{"compound": "TiO₂ in the rutile structure with La on 2 of the Ti sites and 1 O site left vacant in 8 formula units", "system": "lowest arrangement found, (110) film at 0% biaxial strain, space group P1", "method": "LDA", "remark": "not checked against measurements; the rutile cell is partly reconstructed; for one orientation of the dopants", "E(strained) − E(stress-free) [meV per formula unit]": 0.0, "average in-plane stress (tensile positive) [GPa]": 0.0}
{"compound": "Ba-substituted perovskite SrTiO₃ (4 Ba on Sr sites per 8 formula units)", "system": "one quasi-random cell, (001) film at +3% biaxial strain, space group Ama2", "method": "PBEsol", "remark": "not checked against measurements; for one orientation of the dopants", "E(strained) − E(stress-free) [meV per formula unit]": 54.1, "average in-plane stress (tensile positive) [GPa]": 4.4}
{"compound": "RP Sr₅Ti₄O₁₃", "system": "(001) film at +2% biaxial strain, space group Cmc21", "method": "LDA", "remark": "not checked against measurements", "E(strained) − E(stress-free) [meV per formula unit]": 173.4, "average in-plane stress (tensile positive) [GPa]": 4.8}
{"compound": "rutile-type TiO₂", "system": "(100) film strained 25% of the way to the lattice of RhO2, space group Pnn2", "method": "PBEsol", "remark": "not checked against measurements", "E(strained) − E(stress-free) [meV per formula unit]": 5.2, "average in-plane stress (tensile positive) [GPa]": 1.7, "εin-plane imposed through the basal lattice constant (tensile strain positive) [%]": -0.68, "c-parameter misfit strain imposed on the film plane (+ tensile, − compressive) [%]": 1.19}
{"compound": "rutile-type TiO₂", "system": "(110) film strained 50% of the way to the lattice of WO2, space group Imma", "method": "LDA", "remark": "not checked against measurements", "E(strained) − E(stress-free) [meV per formula unit]": 51.7, "average in-plane stress (tensile positive) [GPa]": -1.3, "εin-plane imposed through the basal lattice constant (tensile strain positive) [%]": 3.38, "c-parameter misfit strain imposed on the film plane (+ tensile, − compressive) [%]": -2.81}
{"compound": "Hf-substituted perovskite SrTiO₃ (1 Hf on Ti sites per 4 formula units)", "system": "(001) film clamped to the lattice of LaNiO3, space group P4", "method": "LDA", "remark": "not checked against measurements; for one orientation of the dopants", "E(strained) − E(stress-free) [meV per formula unit]": 122.4, "average in-plane stress (tensile positive) [GPa]": -11.1, "biaxial strain ε (ε > 0 for tension) [%]": -3.69}
{"compound": "TiO₂ in the rutile structure with Ga on 2 of the Ti sites and 1 O site left vacant in 8 formula units", "system": "lowest arrangement found, (110) film at +2% biaxial strain, space group P1", "method": "PBEsol", "remark": "not checked against measurements; for one orientation of the dopants", "E(strained) − E(stress-free) [meV per formula unit]": 27.5, "average in-plane stress (tensile positive) [GPa]": 6.6}
{"compound": "Ruddlesden-Popper Sr2TiO4", "system": "(001) film at +0.5% biaxial strain, space group I4/mmm", "method": "LDA", "remark": "not checked against measurements", "E(strained) − E(stress-free) [meV per formula unit]": 4.5, "average in-plane stress (tensile positive) [GPa]": 1.5}
{"compound": "rock-salt MgO", "system": "(111) film at -2% biaxial strain, space group R-3m", "method": "r²SCAN+rVV10", "remark": "not checked against measurements", "E(strained) − E(stress-free) [meV per formula unit]": 20.8, "average in-plane stress (tensile positive) [GPa]": -9.3}
{"compound": "rutile-type TiO₂ with 1 substitutional Al on the Ti sublattice and 1 interstitial H per 8-formula-unit cell", "system": "lowest arrangement found, (101) film clamped to the lattice of SnO2, space group P1", "method": "r²SCAN+rVV10", "remark": "not checked against measurements; for one orientation of the dopants", "E(strained) − E(stress-free) [meV per formula unit]": 117.3, "average in-plane stress (tensile positive) [GPa]": 11.0, "εin-plane imposed through the basal lattice constant (tensile strain positive) [%]": 3.68, "c-parameter misfit strain imposed on the film plane (+ tensile, − compressive) [%]": 8.79}
{"compound": "perovskite-structured CaTiO₃", "system": "(001) film at -3% biaxial strain, space group Pm", "method": "LDA", "remark": "not checked against measurements", "E(strained) − E(stress-free) [meV per formula unit]": 113.2, "average in-plane stress (tensile positive) [GPa]": -11.3}
{"compound": "perovskite-structured CaZrO₃", "system": "(001) film at -2% biaxial strain, space group P21/m", "method": "LDA", "remark": "not checked against measurements", "E(strained) − E(stress-free) [meV per formula unit]": 51.6, "average in-plane stress (tensile positive) [GPa]": -6.8}